rev-vdW-DF2 gives 2L α-In2Se3 (tetrahedral sides outward, AbBcA/BaCcB → AbBcA/CbAaC sliding) (at +1% biaxial strain, sites lettered from the bottom, anions in capitals) (remark: not checked against measurements; sensitive to the choice of valence shells) an interlayer binding energy of 17.36 meV/Å² and an ideal interlayer shear strength of 372 MPa. rev-vdW-DF2 gives a single InSe sheet on a polar monolayer Al2Te3 substrate of the α-In2Se3 structure type (1×1 on 1×1 cells, the polar layer strained to fit, the polar layer's dipole towards InSe, which lies on its fourfold side) (remark: not checked against measurements; rough, as the gap is nearly or fully closed) an interlayer binding energy of 16.63 meV/Å², a d_int (distance between the layers' facing atomic planes) of 3.220 Å and an electrostatic potential difference (top vacuum minus bottom vacuum) of 0.951 V. optB86b-vdW predicts that an antiparallel bilayer of H-MoTe2 sliding from AbA BaB to AbA CbC stacking (sites lettered from the bottom, anions in capitals) (remark: not checked against measurements; sensitive to the choice of valence shells) has a layer-layer binding energy in the AbA BaB registry of 25.99 meV/Å², a sliding barrier Eb from the AbA BaB state of 46.58 meV per unit cell, an E_barrier/area for interlayer sliding from AbA BaB of 4.345 meV/Å², a barrier to interlayer slip out of AbA CbC stacking of 3.12 meV per unit cell and a peak shear stress between the layers on leaving the AbA BaB registry of 810 MPa. rev-vdW-DF2 predicts that a parallel bilayer of GaS on H-MoTe2 sliding from AbA BccB to AbA CaaC stacking (sites lettered from the bottom, anions in capitals, strained to a common lattice) (remark: not checked against measurements; sensitive to the choice of valence shells) has an interlayer binding energy (in AbA BccB stacking) of 18.93 meV/Å², a sliding barrier (out of AbA BccB stacking) of 22.09 meV per unit cell, a sliding barrier per area (out of AbA BccB stacking) of 2.011 meV/Å², a sliding barrier (out of AbA CaaC stacking) of 9.20 meV per unit cell and a peak interlayer shear stress (out of AbA BccB stacking) of 449 MPa. r²SCAN+rVV10 predicts that a 4-layer stack of MoS2 in AbA CaC BcB CbC stacking (sites lettered from the bottom, anions in capitals) (remark: not checked against measurements) has an interlayer binding energy per unit area per interface of 22.12 meV/Å², an out-of-plane potential difference (top minus bottom, in vacuum) of 111.9 mV and a 2D polarization Pz (+z upward, normal to the layers) of 0.991 pC/m. optB86b-vdW gives a parallel bilayer of PtSe2 on GaSe sliding from AbbA BcA to AbbA CaB stacking (sites lettered from the bottom, anions in capitals, strained to a common lattice) (remark: not checked against measurements; sensitive to the choice of valence shells) an interlayer binding energy (in AbbA CaB stacking) of 20.52 meV/Å², a sliding barrier (out of AbbA CaB stacking) of 19.36 meV per unit cell, a sliding barrier per area (out of AbbA CaB stacking) of 1.597 meV/Å², a sliding barrier (out of AbbA BcA stacking) of 18.18 meV per unit cell and a peak interlayer shear stress (out of AbbA CaB stacking) of 365 MPa. r²SCAN+rVV10 predicts that a 5-layer stack of WS2 in AbA BcB AbA BcB CbC stacking (sites lettered from the bottom, anions in capitals) (remark: not checked against measurements) has an interlayer binding energy per unit area per interface of 22.42 meV/Å², an out-of-plane potential difference (top minus bottom, in vacuum) of -54.1 mV and a 2D polarization Pz (+z upward, normal to the layers) of -0.479 pC/m. r²SCAN+rVV10 gives a 4-layer stack of InSe in AbbA CaaC AccA CaaC stacking (sites lettered from the bottom, anions in capitals) (remark: not checked against measurements) an interlayer binding energy per unit area per interface of 14.84 meV/Å², an out-of-plane potential difference (top minus bottom, in vacuum) of 0.6 mV and a 2D polarization Pz (+z upward, normal to the layers) of 0.005 pC/m. LDA gives a MoS2(bottom)/WS2(middle)/MoS2(top) trilayer in AbA CaC AbA registry (sites lettered from the bottom, anions in capitals, strained to a common lattice) (remark: not checked against measurements; the LDA lacks long-range dispersion) an interlayer binding energy per unit area per interface of 12.39 meV/Å². optB86b-vdW predicts that an antiparallel-stacked HfSe2 bilayer (interlayer sliding, AbC AcB → AbC BaC) (at +4% biaxial strain, sites lettered from the bottom, anions in capitals) (remark: not checked against measurements; sensitive to the choice of valence shells) has an interlayer binding energy of 19.54 meV/Å², an energy barrier to lateral sliding of the layers of 14.13 meV per unit cell, a sliding barrier per area ΔE/A of 1.085 meV/Å² and an ideal interlayer shear strength of 244 MPa. LDA predicts that a 5-layer stack of BN in Ab Ca Ab Ca Ab stacking (sites lettered from the bottom, anions in capitals) (remark: not checked against measurements; the LDA lacks long-range dispersion) has an interlayer binding energy per unit area per interface of 10.31 meV/Å². rev-vdW-DF2 predicts that a PtS2 monolayer on a polar CuInP2S6 monolayer (√3×√3 on 1×1 cells, rotated by 30°, the polar layer strained to fit, the polar layer's dipole towards PtS2, which lies on its side with the Cu) (remark: not checked against measurements) has an interlayer binding energy of 20.43 meV/Å², a d_int (distance between the layers' facing atomic planes) of 2.480 Å and an electrostatic potential difference (top vacuum minus bottom vacuum) of 0.480 V. optB86b-vdW predicts that a bilayer of H-WSTe (S-W-Te from the bottom) on WSe2 sliding from AbA BaB to AbA CbC stacking (sites lettered from the bottom, anions in capitals, strained to a common lattice) (remark: not checked against measurements; sensitive to the choice of valence shells) has a layer-layer binding energy in the AbA BaB registry of 24.94 meV/Å², a sliding barrier Eb from the AbA BaB state of 20.67 meV per unit cell, an E_barrier/area for interlayer sliding from AbA BaB of 2.166 meV/Å², a barrier to interlayer slip out of AbA CbC stacking of 8.36 meV per unit cell and a peak shear stress between the layers on leaving the AbA BaB registry of 488 MPa. optB86b-vdW predicts that a bilayer of WSSe (Se-W-S from the bottom) on MoSe2 sliding from AbA BcB to AbA CaC stacking (sites lettered from the bottom, anions in capitals, strained to a common lattice) (remark: not checked against measurements; sensitive to the choice of valence shells) has a layer-layer binding energy in the AbA CaC registry of 24.70 meV/Å², a sliding barrier Eb from the AbA CaC state of 15.94 meV per unit cell, an E_barrier/area for interlayer sliding from AbA CaC of 1.733 meV/Å², a sliding barrier (out of AbA BcB stacking) of 14.41 meV per unit cell and a peak shear stress between the layers on leaving the AbA CaC registry of 460 MPa. r²SCAN+rVV10 predicts that a 3-monolayer-thick MoSe2 film stacked AbA/BcB/CbC from bottom to top (sites lettered from the bottom, anions in capitals) (remark: not checked against measurements) has an interlayer binding energy per unit area per interface of 21.77 meV/Å², an out-of-plane potential difference (top minus bottom, in vacuum) of -49.3 mV and a 2D polarization Pz (+z upward, normal to the layers) of -0.437 pC/m. optB86b-vdW gives monolayer H-MoTe2 on a polar monolayer of α-In2Se3 (2×2 on √3×√3 cells, rotated by 30°, the polar layer strained to fit, the polar layer's dipole towards H-MoTe2, which lies on its fourfold side) (remark: not checked against measurements) an interlayer binding energy of 17.77 meV/Å² and a d_int (distance between the layers' facing atomic planes) of 3.560 Å. rev-vdW-DF2 gives 1L-GaS on polar 1L α-In2Se3 (2×2 on √3×√3 cells, rotated by 30°, the polar layer strained to fit, the polar layer's dipole away from GaS, which lies on its sixfold side) (remark: not checked against measurements) an interlayer binding energy of 12.82 meV/Å², a d_int (distance between the layers' facing atomic planes) of 3.340 Å and an electrostatic potential difference (top vacuum minus bottom vacuum) of -0.965 V. r²SCAN+rVV10 predicts that a WS2 monolayer on a polar CuInP2Se6 monolayer (2×2 on 1×1 cells, the polar layer strained to fit, the polar layer's dipole towards WS2, which lies on its side with the Cu) (remark: not checked against measurements) has an interlayer binding energy of 17.87 meV/Å², a d_int (distance between the layers' facing atomic planes) of 3.370 Å, an electrostatic potential difference (top vacuum minus bottom vacuum) of 0.336 V and an areal density of electrons transferred from the polar layer to WS2 of 1.97 ×10¹² cm⁻². LDA gives an antiparallel bilayer of SnS2 sliding from AbC AcB to AbC BaC stacking (at -2% biaxial strain, sites lettered from the bottom, anions in capitals) (remark: not checked against measurements; the LDA lacks long-range dispersion) an interlayer binding energy of 10.48 meV/Å².